DFT (r2SCAN) run on LaCu2Si (Cmcm) finished: heat of formation = -0.39 eV per atom
MACE-MPA-0 (machine-learned potential) run on As₄BGa₄Sb (#160) finished: heat of formation = -0.07 eV per atom
RPA@PBEsol run on CoFe₄Ge₂ (#166) (remark: doubtful: it includes the strain energy of another functional's geometry) finished: heat of formation = -0.05 eV per atom
mBEEF run on C₇H₅NTe₅ (#2) (remark: doubtful: it includes the strain energy of another functional's geometry) finished: heat of formation = 0.32 eV per atom
rSCAN run on Se₂Ta (#14) (remark: doubtful: it includes the strain energy of another functional's geometry) finished: heat of formation = -0.75 eV per atom
SevenNet-0 (machine-learned potential) run on MgZn7S5Se3 (P3m1) finished: heat of formation = -0.83 eV per atom
MACE-MPA-0 (machine-learned potential) run on IrSi₂ (#12) finished: heat of formation = -0.46 eV per atom
hybrid DFT (HSE06) run on As₂Se₆Sn₃ (#147) (remark: doubtful: it includes the strain energy of another functional's geometry) finished: heat of formation = -0.23 eV per atom
DFT (PBEsol) run on Ag₂V (#71) (remark: not the ground state; doubtful) finished: heat of formation = 0.38 eV per atom
hybrid DFT (HSE06) run on MgPb₃Sr₂ (#8) finished: heat of formation = -0.45 eV per atom
HSE06+D3(BJ) run on C14N2H6SeS (P1) finished: heat of formation = 0.09 eV per atom
SevenNet-l3i5 (machine-learned potential) run on ordered Cd₀.₈Zn₀.₂Se₀.₆S₀.₂Te₀.₂ (#5), 40% unlike-species pairs, C2 ordering finished: heat of formation = -0.60 eV per atom